Task: estimate the r²SCAN ΔSCF on r²SCAN+rVV10 geometries result for a surface Mo atom (bonded to O and 10 Mo, and to O of the adsorbate; 1.1 Å below the adsorbate-free surface's top heavy atom) beside the adsorbed product of the step MeOH → OMe* + H* (MeOH dissociates at a bond to H) on Mo(110) surface with a 1/2 ML (2×1) oxygen overlayer in threefold sites (adsorbed at a surface density of 0.89 × 10¹⁴ per cm²) (remark: the product may have lower forms).
Answer: core-level Mo 3d5/2 binding energy (from the Fermi level, calibrated to one measured line) 228.24 eV, core-level Mo 3d5/2 binding-energy shift (relative to the substrate's own line) 0.35 eV, initial-state part of the Mo 3d5/2 shift (relative to the substrate's own line) 0.44 eV and final-state (screening) part of the Mo 3d5/2 shift (relative to the substrate's own line) -0.09 eV

Q: What does HSE06 ΔSCF on r²SCAN+rVV10 geometries give for a Mo atom (bonded to 6 C) of intact adsorbed Mo(CO)6 on clean monoclinic ZrO2(-111) slab (adsorbed at a surface density of 0.75 × 10¹⁴ per cm²) (remark: its lab check passed, but had no case like this; its calibration, in a metal, may not carry over; less sure for a transition metal in a compound)?
A: The core-level Mo 3d5/2 binding energy (from the vacuum level of the adsorbate-free surface, calibrated to one measured line) is 233.21 eV.

Q: What does RPBE ΔSCF on r²SCAN+rVV10 geometries give for a surface Mo atom (bonded to 3 N; 0.3 Å below the surface's top heavy atom; one of 8 alike) of pristine β-Mo2N(001) (remark: its lab check passed, but had no case like this; its calibration, in a metal, may not carry over)?
A: The core-level Mo 3d5/2 binding energy (from the Fermi level, calibrated to one measured line) is 228.18 eV.

Q: What does PBEsol ΔSCF on r²SCAN geometries give for a Mo atom (bonded to 9 Mo at 2.57 to 3.19 Å and 1 Hf at 3.32 Å; in the electrode's outer plane) in a stack of monoclinic HfO2(010) between Mo(110) electrodes (remark: atoms' shifts narrowly missed their lab check; one small model of the interface)?
A: The core-level Mo 3d5/2 binding energy (from the Fermi level, calibrated to one measured line) is 227.90 eV, the core-level Mo 3d binding-energy shift (relative to the mean line inside the electrode) is -0.28 eV, the initial-state part of the Mo 3d shift (relative to the mean line inside the electrode) is -0.10 eV and the final-state (screening) part of the Mo 3d shift (relative to the mean line inside the electrode) is -0.18 eV.

Task: estimate the r²SCAN ΔSCF on r²SCAN+rVV10 geometries result for a Mo atom (in F4Mo; bonded to 4 F, and to 3 O of the surface) of the adsorbed product of the step O-H* + O-MoF5* → (O)2MoF4* + HF (earlier: MoF6 binds at O-H and loses F as HF) on hydroxylated alpha-phase Al2O3 (0001) with 15.3 × 10¹⁴ bridging OH groups per cm² (adsorbed at a surface density of 0.73 × 10¹⁴ per cm²) (remark: its lab check passed, but had no case like this; its calibration, in a metal, may not carry over; the product may have lower forms; less sure, as electrons probably drifted into a level that the hole pulls down; functionals disagree widely; less sure for a transition metal in a compound).
Answer: core-level Mo 3d5/2 binding energy (from the vacuum level of the adsorbate-free surface, calibrated to one measured line) 237.82 eV

Q: What does RPBE ΔSCF on r²SCAN+rVV10 geometries give for a Mo atom (in Cl3MoO; bonded to O and 3 Cl, and to 2 Ru of the surface) of reacted MoOCl4 (split into Cl3MoO (on Al and Ru) and Cl (on Al and Ru)) on bare RuAl(110) (coverage 1.00 per nm²) (remark: its lab check passed, but had no case like this; its calibration, in a metal, may not carry over; other products may be lower; less sure for a transition metal in a compound)?
A: The core-level Mo 3d5/2 binding energy (from the Fermi level, calibrated to one measured line) is 229.12 eV.

Q: What does HSE06 ΔSCF on r²SCAN+rVV10 geometries give for a Mo atom (in C5MoO5; bonded to 5 C, and to O of the surface) of the adsorbed product of the step Mo(CO)6 → Mo(CO)5* + CO on hydroxylated α-cristobalite SiO2(101) (single silanols, 4.9 OH/nm²) (adsorbed at a surface density of 0.61 × 10¹⁴ per cm²) (remark: its lab check passed, but had no case like this; its calibration, in a metal, may not carry over; the product may have lower forms; less sure for a transition metal in a compound)?
A: The core-level Mo 3d5/2 binding energy (from the vacuum level of the adsorbate-free surface, calibrated to one measured line) is 233.88 eV.

Q: What does r²SCAN ΔSCF on r²SCAN+rVV10 geometries give for a Mo atom (in Cl4Mo; bonded to 4 Cl, and to 3 Cu of the surface) of the adsorbed product of the step MoCl5 → MoCl4* + Cl* on uncovered (111) face of copper (adsorbed at a surface density of 1.14 × 10¹⁴ per cm²) (remark: its lab check passed, but had no case like this; its calibration, in a metal, may not carry over; the product may have lower forms; about the mean of a spin-split line; less sure for a transition metal in a compound)?
A: The core-level Mo 3d5/2 binding energy (from the Fermi level, calibrated to one measured line) is 228.12 eV.

Q: What does RPBE ΔSCF on r²SCAN+rVV10 geometries give for a Mo atom (bonded to O and 4 Cl, and to 2 Ir of the surface) of intact adsorbed MoOCl4 on uncovered (111) face of iridium (adsorbed at a surface density of 0.98 × 10¹⁴ per cm²) (remark: its lab check passed, but had no case like this; partly dissociated, with a bond stretched by over 18%; its calibration, in a metal, may not carry over; at best metastable, as a reacted form is lower; less sure for a transition metal in a compound)?
A: The core-level Mo 3d5/2 binding energy (from the Fermi level, calibrated to one measured line) is 229.22 eV.

Q: What does PBEsol ΔSCF on r²SCAN geometries give for a Mo atom (bonded to 1 H at 1.89 Å, 1 O at 2.14 Å and 6 Mo at 2.61 to 3.21 Å; bonded to the added H; in the electrode's outer plane) at interstitial H (1.1 Å outside the electrode's outer plane) in a stack of Mo(110)/a-Al2O3/Mo(110) (+6.2 O/nm²) (remark: atoms' shifts narrowly missed their lab check; one small model of the interface; the stack has a lower, rebuilt form)?
A: The core-level Mo 3d5/2 binding energy (from the Fermi level, calibrated to one measured line) is 228.22 eV, the core-level Mo 3d binding-energy shift (relative to the mean line inside the electrode without the defect) is 0.09 eV, the initial-state part of the Mo 3d shift (relative to the mean line inside the electrode without the defect) is 0.15 eV and the final-state (screening) part of the Mo 3d shift (relative to the mean line inside the electrode without the defect) is -0.06 eV.

Q: What does r²SCAN ΔSCF on r²SCAN+rVV10 geometries give for a Mo atom (in Cl2HMoO2; bonded to 2 O, H and 2 Cl, and to Ge of the surface) of reacted MoO2Cl2 (split into Cl2MoO (on Ge and H) and O (on Ge and Si)) on Si0.5Ge0.5(100) surface with OH bound to the Si atom and H to the Ge atom of each dimer, on alternating sides of the row (adsorbed at a surface density of 0.82 × 10¹⁴ per cm²) (remark: its lab check passed, but had no case like this; one random arrangement of the alloy; its calibration, in a metal, may not carry over; other products may be lower; less sure, as electrons probably drifted into a level that the hole pulls down; less sure for a transition metal in a compound)?
A: The core-level Mo 3d5/2 binding energy (from the vacuum level of the adsorbate-free surface, calibrated to one measured line) is 234.53 eV.

Task: estimate the HSE06 ΔSCF on r²SCAN+rVV10 geometries result for a Mo atom (bonded to 2 O and 2 Cl, and to F of the surface) of intact adsorbed MoO2Cl2 on surface-fluorinated (-111)-oriented monoclinic HfO2 (fluorine areal density 18.3 nm⁻²) (adsorbed at a surface density of 0.76 × 10¹⁴ per cm²) (remark: its lab check passed, but had no case like this; the surface is metastable, as it has a lower form; its calibration, in a metal, may not carry over; a bond of the surface opens; less sure, as electrons probably drifted into a level that the hole pulls down; functionals disagree widely; less sure for a transition metal in a compound).
Answer: core-level Mo 3d5/2 binding energy (from the vacuum level of the adsorbate-free surface, calibrated to one measured line) 240.60 eV